First-principles data

formula & symmetry & case & method & remark & overall reaction energy per atom removed [eV] \\
\hline
(01$\bar{1}$2) surface of α-AlF$_3$ at its hexacoordinate site & - & reaction Al* + 3 F* + 3 H2O(g) → Al vacancy + Al(OH)3(g) + 3 HF(g) at a top Al atom (originally bonded to 6 F), in-plane supercell area: 1.92 nm2 & RPBE//r2SCAN+rVV10 & r2SCAN+rVV10 missed its lab check on which materials etch & 4.79 \\
amorphous ZrF4 & - & reaction Zr* + 4 F* + 4 HNMe2(g) → Zr vacancy + Zr(NMe2)4(g) + 4 HF(g) at a top Zr atom (originally bonded to 6 F), 1.39 nm² cell & RPBE//r2SCAN+rVV10 & r2SCAN+rVV10 missed its lab check on which materials etch; one site of one small amorphous model & 6.67 \\
fluorinated rutile SnO2(110), with 9.3 F per nm² & - & reaction Sn* + 4 F* + 3 iPrOH(g) → Sn vacancy + SnF(OiPr)3(g) + 3 HF(g) at a top Sn atom (originally bonded to 5 O and 1 F), 1.29 nm² cell & r2SCAN+rVV10 & this method missed its lab check on which materials etch; sensitive to the slab's thickness & 6.58 \\
β-ZrF$_4$ ($\bar{1}$11) facet & - & reaction Zr* + 4 F* + 2 H(Me2amd)(g) → Zr vacancy + ZrF2(Me2amd)2(g) + 2 HF(g) (Me2amd = N,N'-dimethylacetamidinate) at a top Zr atom (originally bonded to 6 F), in-plane supercell area: 1.80 nm2 & HSE06-D3(BJ)//r2SCAN+rVV10 & r2SCAN+rVV10 missed its lab check on which materials etch & 3.12 \\
PdCl$_2$(s) & Pnnm & etch reaction PdCl2(s) + Hhfac(g) → PdCl(hfac)(g) + HCl(g) & HSE06-D3(BJ)//r2SCAN+rVV10 & only r2SCAN+rVV10 has a lab check's verdict & 2.68 \\
fluorinated bixbyite Y$_2$O$_3$(111), F areal density 3.1 × 10¹⁴ cm⁻² & - & reaction Y* + 3 F* + CH3OH(g) → Y vacancy + YF2(OCH3)(g) + HF(g) at a top Y atom (originally bonded to 3 O and 3 F), in-plane supercell area: 1.94 nm2 & rev-vdW-DF2//r2SCAN+rVV10 & r2SCAN+rVV10 missed its lab check on which materials etch & 8.40 \\
CuCl$_2$(s) & C2/m & etch reaction CuCl2(s) + SMe2(g) → CuCl2(SMe2)(g) & HSE06-D3(BJ)//r2SCAN+rVV10 & only r2SCAN+rVV10 has a lab check's verdict & 0.75 \\
SnF$_4$ surface with (001) orientation & - & reaction Sn* + 4 F* + 4 CH3COOH(g) → Sn vacancy + Sn(CH3COO)4(g) + 4 HF(g) at a top Sn atom (originally bonded to 6 F), in-plane supercell area: 1.65 nm2 & RPBE//r2SCAN+rVV10 & r2SCAN+rVV10 missed its lab check on which materials etch & 1.76 \\
ZnF$_2$(s) & P42/mnm & etch reaction ZnF2(s) + 2 H2O(g) → Zn(OH)2(g) + 2 HF(g) & r2SCAN+rVV10 & - & 3.47 \\
BaF2(111) & - & reaction Ba* + 2 F* + 2 HCl(g) → Ba vacancy + BaCl2(g) + 2 HF(g) at a top Ba atom (originally bonded to 7 F), 1.48 nm² cell & rev-vdW-DF2//r2SCAN+rVV10 & r2SCAN+rVV10 missed its lab check on which materials etch & 5.19 \\
MnCl$_2$(s) & R-3m & etch reaction MnCl2(s) + HNMe2(g) → MnCl(NMe2)(g) + HCl(g) & rev-vdW-DF2//r2SCAN+rVV10 & only r2SCAN+rVV10 has a lab check's verdict & 3.03 \\
fluorinated ($\bar{1}$11) surface of monoclinic ZrO$_2$ with 18.0 F atoms per nm² & - & reaction Zr* + 4 F* + 3 HI(g) → Zr vacancy + ZrFI3(g) + 3 HF(g) at a top Zr atom (originally bonded to 6 F; already out on the surface, 6.4 Å from its lattice site), rebuilt surface structure, A$_{cell}$ = 1.33 nm² & ωB97M-V//r2SCAN+rVV10 & r2SCAN+rVV10 missed its lab check on which materials etch; the surface has many rebuilt forms, and lower ones may exist; the surface is metastable, as it has a lower form & 3.59 \\
fluorinated bixbyite In$_2$O$_3$(111), F areal density 3.4 × 10¹⁴ cm⁻² & - & reaction In* + 3 F* + N2H4(g) → In vacancy + InF3(N2H4)(g) at a top In atom (originally bonded to 3 O and 3 F), in-plane supercell area: 1.78 nm2 & r2SCAN+rVV10 & not checked against measurements & 5.02 \\
clean (0001) face of hexagonal-phase La$_2$O$_3$ & - & reaction La* + 3 CH3COOH(g) → La vacancy holding 3 H + La(CH3COO)3(g) at a top La atom (originally bonded to 6 O), in-plane supercell area: 1.20 nm2 & rev-vdW-DF2//r2SCAN+rVV10 & r2SCAN+rVV10 missed its lab check on which materials etch & -1.34 \\
sixfold-coordinated site on GaF$_3$(01$\bar{1}$2) & - & reaction Ga* + 3 F* + 2 CH3OH(g) → Ga vacancy + GaF(OCH3)2(g) + 2 HF(g) at a top Ga atom (originally bonded to 6 F), in-plane supercell area: 2.01 nm2 & ωB97M-V//r2SCAN+rVV10 & r2SCAN+rVV10 missed its lab check on which materials etch & 4.86 \\
SrF$_2$(s) & Fm-3m & etch reaction SrF2(s) + HNMe2(g) → SrF(NMe2)(g) + HF(g) & rev-vdW-DF2//r2SCAN+rVV10 & only r2SCAN+rVV10 has a lab check's verdict & 5.84 \\
CdF$_2$ surface with (111) orientation & - & reaction Cd* + 2 F* + Zn(C2H5)2(g) → Cd vacancy + CdF(C2H5)(g) + ZnF(C2H5)(g) at a top Cd atom (originally bonded to 7 F), in-plane supercell area: 1.50 nm2 & RPBE//r2SCAN+rVV10 & r2SCAN+rVV10 missed its lab check on which materials etch & 1.67 \\
NiCl$_2$(10$\bar{1}$4) with a single extra NiCl$_2$ formula unit & - & reaction Ni* + 2 Cl* + NMe3(g) → NiCl2(NMe3)(g) at the added Ni atom (originally bonded to 4 Cl), in-plane supercell area: 1.44 nm2 & HSE06-D3(BJ)//r2SCAN+rVV10 & not checked against measurements & 0.08 \\
NiF$_2$ surface with (110) orientation & - & reaction Ni* + 2 F* + SiI4(g) → Ni vacancy + NiFI(g) + SiFI3(g) at a top Ni atom (originally bonded to 5 F), in-plane supercell area: 1.20 nm2 & ωB97M-V//r2SCAN+rVV10 & r2SCAN+rVV10 missed its lab check on which materials etch & 4.35 \\